[DFT (r2SCAN)] NbZrAg in I4mm: volume per atom = 19.2 Å³ per atom
[DFT (r2SCAN)] RbLiPdF6 in P312: volume per atom = 16.2 Å³ per atom
[SevenNet-l3i5 (machine-learned potential)] Nb2TaW3 in P2/m: volume per atom = 17.1 Å³ per atom
[MS-B86bl] BaIr2O6 in P-31m: volume per atom = 15.6 Å³ per atom
[optB88-vdW] SnSiO4 in I-4, at 2.5 GPa: volume per atom = 15.3 Å³ per atom
[hybrid DFT (HSE06)] N2Nb2RuTi in Imm2: volume per atom = 12.2 Å³ per atom
[DFT (r2SCAN)] Cl4Fr2Pb in I4/mmm: volume per atom = 40.7 Å³ per atom
[PET-OMat-S (machine-learned potential)] Cd2InN4P in Pmn2_1: volume per atom = 13.9 Å³ per atom
[DFT-PBEsol] AlCuIrTi in F-43m: volume per atom = 13.8 Å³ per atom
[PET-OMat-S (machine-learned potential)] AsIn4N3 in P3m1: volume per atom = 18.9 Å³ per atom
[PET-OMat-S (machine-learned potential)] Ru4CuAl5 in P4/mmm: volume per atom = 13.5 Å³ per atom
[PET-MAD-S 1.6 (machine-learned potential)] RbHS (rubidium hydrosulfide) in P2_1/m, +0.75% (010) biaxial strain: volume per atom = 26.5 Å³ per atom
[DFT-PBEsol] Hg3CdSe2Te2 in R3m: volume per atom = 31.5 Å³ per atom
[PET-OMAD-S+D3(BJ) (machine-learned potential)] Hg3Zn2Te5 in I-4m2, -1.2% uniaxial strain along [001]: volume per atom = 30.6 Å³ per atom
[DFT-PBEsol] AgAl3AuSr in P6_3/mmc: volume per atom = 19.6 Å³ per atom
[DFT-PBEsol] Nb2Ni3RhAl6 in I4mm: volume per atom = 13.5 Å³ per atom